Computed values

formula  space group  case  functional  remark  result
a-InGaZnO (In:Ga:Zn = 4:2:3)  -  In atom (bonded to 6 O; 3.84 Å from the defect) at an O vacancy (charge +2; the missing O was bonded to 1 In, 1 Ga and 1 Zn; nearest metals In at 2.3 Å, Zn at 2.7 Å, Zn at 2.7 Å, Ga at 3.2 Å and Ga at 3.4 Å)  DFT (r2SCAN)  not checked against measurements; a learned potential made the glass; includes a lasting rearrangement of the glass; without the cell's charged background, about 0.2 eV higher per unit of positive charge; with the core hole its sign may differ  initial-state In 1s binding-energy shift (relative to its element's mean in the defect-free film) -0.25 eV; initial-state In 1s binding-energy shift (relative to the same atom without the defect) -0.24 eV
bare monoclinic HfO₂(1̄11)  -  reaction Ta(NMe2)5 → Ta(NMe2)4* + NMe2* (dissociative adsorption), A = 1.31 nm² per surface cell  rev-vdW-DF2//r²SCAN+rVV10  r2SCAN+rVV10 missed its lab check on barriers; a higher saddle may lie on the way; a lower path may exist  activation barrier (from the adsorbed state) 1.37 eV; transition-state energy (relative to the separated reactants) -0.30 eV; reverse barrier 1.34 eV; overall barrier (largest rise from any state to a later one) 1.37 eV
a-InGaZnO (In:Ga:Zn = 5:1:3)  -  Zn atom (bonded to 5 O; 3.11 Å from the defect) at interstitial H (charge +1; as a hydroxyl; nearest metals In at 2.5 Å, In at 2.6 Å, Zn at 2.6 Å, In at 2.7 Å and Zn at 2.7 Å)  DFT (r2SCAN)  not checked against measurements; a learned potential made the glass; without the cell's charged background, about 0.2 eV higher per unit of positive charge; with the core hole its sign may differ  initial-state Zn 1s binding-energy shift (relative to its element's mean in the defect-free film) 0.10 eV; initial-state Zn 1s binding-energy shift (relative to the same atom without the defect) 0.09 eV
thermal ALD of RhSi on Si-terminated MnP-type RhSi(011) (axes b < a < c) from [RhCl(CO)2]2, then SiHCl3, then H2  -  doses: 10 Pa for 2 s then 100 Pa for 10 s then 100 Pa for 10 s, with 5 s purges  a mean-field microkinetic model on r²SCAN+rVV10//rev-vdW-DF2 (worse than guessing on published processes)  this model missed its lab check; growth from the precursor alone may be false; the model has no sink for the precursor's carbon, so any that stays limits growth; no sign that the precursor is stable; saturation is unsure, as dense layers rebuild the surface; near this end, the deposit may be partly another silicide or the metal  highest temperature of the ALD window (scanned from 50 to 400 °C) 125 °C
a-InZnO (In:Zn = 2:1)  -  O atom (bonded to 3 In; to 4 In without the defect; 2.61 Å from the defect) at an O vacancy (charge +2; the missing O was bonded to 4 In; nearest metals In at 2.3 Å, In at 2.4 Å, In at 2.5 Å, In at 2.8 Å and Zn at 3.4 Å)  HSE06 on r²SCAN geometries  such values missed their lab check; a learned potential made the glass  quadrupole coupling C_Q of ¹⁷O 4.37 MHz
hydroxylated hexagonal La2O3(0001), with 10.0 OH per nm²  -  surface O atom (bonded to H and 2 La, and to Al of the adsorbate; donating an H bond to O; 0.1 Å above the adsorbate-free surface's top heavy atom) beside the adsorbed product of the step O-AlMe2* + H2O → O-AlMe(OH)* + CH4 (earlier: AlMe3 monomer binds at O-H and loses Me as CH4), coverage 0.83 per nm²  r²SCAN ΔSCF on r²SCAN+rVV10 geometries  its lab check passed, but had no case like this; one of several forms of this termination; the surface is metastable, as it has a lower form; the substrate's O line converged slowly; the product may have lower forms; a little less sure, as it converged slowly  core-level O 1s binding-energy shift (relative to the substrate's own line) 3.20 eV; final-state (screening) part of the O 1s shift (relative to the substrate's own line) 1.57 eV
otherwise clean silicon (001)-(2×1) surface  -  reaction Ge2H5* → GeH2* + GeH3* (decomposition of an adsorbed fragment; the group's GeH3 moves to a surface Si atom that is bonded to its site, and its Ge atom bonds to a surface Si atom that is bonded to its site) at neighbouring atoms of two dimers in one row (Si-Ge2H5 and Si-H), A = 2.36 nm² per surface cell  r²SCAN+rVV10  not checked against measurements; a state with two lone dangling bonds may have a lower, spin-polarized form; other bonds change too; the reference surface relaxed to a lower form  reaction energy 0.08 eV
a shorted capacitor of polar (Pca21) HfO2 (001) between W(110) electrodes  -  8 cation planes thick, bcc W strained to fit the film, abrupt single-domain model, polarization counted from cubic fluorite, with 1/2 N added for each outermost cation at its top interface, polarized away from the top interface  TASK on r²SCAN+rVV10 geometries  not checked against measurements  shift of the top interface's electron barrier from the stoichiometric interface's 0.12 eV
single Al adatom at an W-substituted B-type step of Al(111), with every second edge atom replaced by W  -  -  r²SCAN+rVV10  the added element's arrangement is assumed  energy at the step's foot relative to the terrace -1.338 eV
amorphous In-Ga-Zn oxide (In:Ga:Zn = 2:3:1)  -  Ga atom (bonded to 5 O at 1.85 to 2.02 Å), defect-free, quenched sample 8  LAK on r²SCAN geometries  such values missed their lab check; a learned potential made the glass  quadrupole coupling C_Q of ⁷¹Ga -13.8 MHz
amorphous In₂O₃ (a-In₂O₃)  -  In atom (neighbours O at 2.05, 2.07 and 2.10 Å; H at 1.75 Å; nearest metal In at 3.40 Å; 1.75 Å from the defect) at interstitial H (charge -1; as H on metal; nearest metals In at 1.7 Å, In at 2.2 Å, In at 2.6 Å, In at 2.8 Å and In at 2.9 Å)  DFT (r2SCAN)  such values missed their lab check, which had only other elements; a learned potential made the glass; usually not the lowest form at this charge  quadrupole coupling C_Q of ¹¹⁵In -234 MHz; field-gradient asymmetry η 0.38
gallium nitride  -  vacancy–cadmium defect pair (Vac(Ga)–Cd(Ga)), total magnetization (μB): 2 for q = -2, 1 for q = -3  DD-r²SCAN  the pair isn't bound at some charges; such values missed their lab check  vertical emission energy if radiative (electron capture at charge -2) 0.61 eV; vertical photoionization energy (electron release from charge -3) 1.87 eV; vertical emission energy if radiative (hole capture at charge -3) 1.83 eV; vertical photoionization energy (hole release from charge -2) 3.08 eV
gas-phase ion-pair formation e⁻ + Co(acac)(CO) → Co(CO)⁺ + acac⁻ + e⁻  -  acac: acetylacetonato  B2GP-PLYP-D3(BJ)//ωB97X-D3(BJ)  not checked against measurements  thermochemical threshold energy at 0 K 8.78 eV
Pd4 on S-deficient monolayer MoS₂ (freestanding, one S vacancy per 16 top S sites)  -  putative global minimum, unreacted with the surface  r²SCAN+rVV10  this method missed its lab check; each separated part has a vacancy of its own; the flat form isn't level  binding energy per atom against isolated adatoms (positive if bound) -1.20 eV; energy to detach one atom as an isolated adatom -1.36 eV; energy to split into adsorbed clusters of 2 and 2 atoms -1.11 eV
gallium phosphide  -  silicon–nitrogen defect pair (Si(Ga)–N(P)), spin-1/2 center with charge 0, near-Cs symmetry  r²SCAN on HSE06 geometries  probably depends on the cell's size  net spin on all the Ga atoms 0.44 electrons; net spin on all the N atoms 0.08 electrons; net spin on all the P atoms 0.37 electrons; net spin on all the Si atoms 0.11 electrons
4H-silicon carbide  #186  hydrogen–titanium defect pair (Hᵢ–Ti(Si)), 4H polytype, charge -1, on the Si site with 4 C at 1.88 to 1.89 Å, atom: Ti with 1 H at 1.74 Å and 4 C at 2.02 to 2.09 Å, part of the defect  PBEsol ΔSCF on r²SCAN geometries  such values missed their lab check, which had only other elements  core-level Ti 2p binding-energy shift (relative to Ti on Si's site at charge 0) -0.49 eV
amorphous InGaZnO₄ quenched at 3 K/ps  -  Zn atom (bonded to 4 O at 1.89 to 2.01 Å), defect-free, melt-quenched sample 6  r²SCAN with semicore states  such values missed their lab check; a learned potential made the glass; the sign means little, as η is near 1  quadrupole coupling C_Q of ⁶⁷Zn 17.5 MHz
pristine (101̄0) facet of β-phase Si₃N₄  -  surface N atom (bonded to 3 Si; 2.0 Å below the adsorbate-free surface's top heavy atom; N-Si 1.72 to 1.75 Å) beside reacted WF6 (split into F4W (on N) and 2 × F (on Si)), adsorbate coverage of 0.76 per nm²  r²SCAN on r²SCAN+rVV10 geometries  other products may be lower  Bader charge of N (ground state) -2.32 e; Bader charge of N (with the core hole, counting its charge) -1.74 e
gaseous Cu(hfac)2⁻  -  singlet, anion of: bis(hexafluoroacetylacetonato)copper  ωB97X-D3(BJ)  -  shortest Cu-O distance (center to ligand) 2.079 Å; longest Cu-O distance (center to ligand) 2.103 Å; smallest O-Cu-O angle 90 degrees; largest O-Cu-O angle 122 degrees
Cu(100) (clean surface)  -  C atom (in C5H5Mg; bonded to H, 2 C and Mg; one of 5 alike) of reacted MgCp2 (split into C5H5Mg (on Cu) and C5H5 (on Cu)), adsorbate coverage of 0.99 per nm²  PBEsol ΔSCF on r²SCAN+rVV10 geometries  not checked against measurements; other products may be lower; a charge-transfer final state, so the main line may lie higher  core-level C 1s binding-energy shift (relative to C bonded to H, 2 C and Mg in gaseous MgCp2, after adding the adsorbate-free surface's work function) -0.90 eV
reaction Rh(EtCp)(cod)* → Rh(cod)* + (EtCp)* on Rh(211) precovered with 1.1 (EtCp) per nm²  -  1.78 nm² cell, cod: 1,5-cyclooctadiene  RPBE//rev-vdW-DF2  an adsorbate's ring lies on the surface, and has nearly left its metal; the reactant is unbound in this method, so this means little  activation barrier from the adsorbed reactant 1.01 eV
Ta(110) (clean surface)  -  N atom (in NH2; bonded to 2 H, and to 3 Ta of the surface) of the adsorbed product of the step NH3 → NH2* + H* (NH3 dissociates at a bond to H), adsorbate coverage of 0.81 per nm²  r²SCAN ΔSCF on r²SCAN+rVV10 geometries  not checked against measurements; the product may have lower forms  core-level N 1s binding-energy shift (relative to N bonded to 3 H in gaseous NH3, after adding the adsorbate-free surface's work function) -2.07 eV; initial-state part of the N 1s shift (relative to N bonded to 3 H in gaseous NH3, after adding the adsorbate-free surface's work function) 2.42 eV; final-state (screening) part of the N 1s shift (relative to N bonded to 3 H in gaseous NH3, after adding the adsorbate-free surface's work function) -4.49 eV
reaction 2 Mo((CH3)3CN)2(N(CH3)2)2(g) + 12 (CH3)3CNH2(g) → Mo2N(s) + 24 CH3CH2CH3(g) + 19/2 N2(g)  -  -  rev-vdW-DF2  this method missed its lab check, putting depositions too far uphill  electronic reaction energy -4.50 eV; reaction free energy with each gas at 1 bar (200 °C) -20.42 eV; reaction free energy with each gas at 1 bar (300 °C) -23.41 eV; reaction free energy with each gas at 1 bar (400 °C) -26.34 eV
single P atom adsorbed on Hf(0001)  -  -  r²SCAN+rVV10  this method missed its lab check on barriers; the program warned about an electronic state; the slab's magnetism may be an artefact  hopping diffusion barrier in the easiest direction 0.198 eV
α-alumina  -  silver interstitial, charge 0, spin 1/2, about C3 symmetry, nucleus: O with 4 Al at 1.80 to 2.00 Å, 4.42 Å from the atom with the most spin, mean of 3 alike  hybrid DFT (HSE06)  this charge is never the stable one  net p spin on the atom (in its PAW sphere) 0.002 electrons
reactant-side complex (gas-phase protolysis, Ta(NH₂)₂Cl₃ + NH₃ → Ta(NH₂)₃Cl₂ + HCl)  -  singlet state  ωB97X-D3(BJ)  -  Ta-Cl distance (bond that the reaction breaks) 2.37 Å; Ta-Cl Mayer bond order (bond that the reaction breaks) 1.01; H-N distance (bond that the reaction breaks) 1.02 Å; H-N Mayer bond order (bond that the reaction breaks) 0.96; Ta-N distance (bond that the reaction forms) 2.35 Å; Ta-N Mayer bond order (bond that the reaction forms) 0.42
a-GaZnO (Ga:Zn = 5:1)  -  Ga atom (bonded to 4 O; 2.45 Å from the defect) at interstitial H (charge -1; as H on metal; nearest metals Ga at 1.5 Å, Ga at 2.5 Å, Ga at 2.8 Å, Ga at 2.9 Å and Ga at 2.9 Å)  DFT (r2SCAN)  such values missed their lab check; a learned potential made the glass; usually not the lowest form at this charge; includes a lasting rearrangement of the glass  quadrupole coupling C_Q of ⁷¹Ga -20.4 MHz; field-gradient asymmetry η 0.49
a-InGaZnO (In:Ga:Zn = 2:1:1)  -  In atom (neighbours O at 2.04, 2.09, 2.30 and 2.37 Å; H at 1.73 Å; nearest metal In at 3.34 Å; 1.73 Å from the defect) at an O vacancy holding two H (charge 0; as two H on metals; the missing O was bonded to 3 In; nearest metals In at 1.9 Å, In at 2.1 Å, In at 2.3 Å, In at 3.1 Å and Ga at 3.4 Å)  r²SCAN ΔSCF  not checked against measurements; a learned potential made the glass  core-level In 3d binding-energy shift (relative to its element's mean in the defect-free film) 0.11 eV
HZO  #7  hafnium-site strontium, polar orthorhombic phase, Hf and Zr in alternate (001) planes, charge -1, spin 1/2, about C1 symmetry, nucleus: Zr with 7 O at 2.03 to 2.29 Å, 4.01 Å from the atom with the most spin  PBEsol on HSE06 geometries  this charge is never the stable one; the isotropic part is numerically unsure by about 3 MHz; the isotropic part lacks core polarization  isotropic ⁹¹Zr hyperfine coupling a -11.2 MHz
N replacing O near the interface of an amorphous Al₂O₃ layer on amorphous InGaZn₄O₇  -  1.0 Å into the amorphous InGaZn4O7 from interface 1, at a site bonded to 1 Al + 2 Ga + 1 Zn, Fermi level at the VBM of amorphous InGaZn4O7, against N2 molecules and O2 molecules  HISS  one site in one model; not checked against measurements  formation energy (charge 0) 4.52 eV; formation energy (charge -1) 6.30 eV
splitting of surface-bound SiH₂Cl₂ into adsorbed SiHCl₂ and one hydrogen adatom on the silicon-terminated (111) face of NiSi₂ precovered with 8.7 chlorine atoms per square nanometer  -  in-plane cell area 1.15 nm²  harmonic transition-state theory on optB88-vdW//rev-vdW-DF2  the same calculation in rev-vdW-DF2 missed its lab check on clean surfaces' barriers; the surface itself rearranges  log10 of the forward rate constant in s⁻¹ (200 °C) -9.0; log10 of the forward rate constant in s⁻¹ (300 °C) -5.3; log10 of the forward rate constant in s⁻¹ (400 °C) -2.8; log10 of the reaction probability per collision from the gas (300 °C, if the layer doesn't block it) -18.1
the reaction CH3CH2I* → C2H5* + I* on Ru(0001) precovered with 1.9 chd per nm²  -  1.59 nm² cell, chd: 1,3-cyclohexadiene  rev-vdW-DF2  not checked against measurements  reaction energy (each species adsorbed separately) -1.50 eV